Q: What does rVV10 give for laitakarite (Bi4Se3) in R-3m, No. 166 (uniaxially strained by +2.4% along [0001])?
A: The energy relative to the unstrained cell is 1.612 meV/atom and the uniaxial stress, positive in tension is 0.670 GPa.

Q: What does PET-OMat-S (machine-learned potential) give for W2S3 in P21/m, No. 11 (-0.5% (001) biaxial strain)?
A: The energy relative to the unstrained cell is 0.456 meV/atom and the mean in-plane stress, positive in tension is -0.817 GPa.

Task: estimate the PBEsol result for GaAl3As4 in R3m, No. 160 (-1% (0001) biaxial strain).
Answer: energy relative to the unstrained cell 2.378 meV/atom and mean in-plane stress, positive in tension -1.641 GPa

Q: What does r2SCAN give for ZnS in P63mc (+1% biaxial strain in the (0001) plane)?
A: The energy relative to the unstrained cell is 1.866 meV/atom and the mean in-plane stress, positive in tension is 1.672 GPa.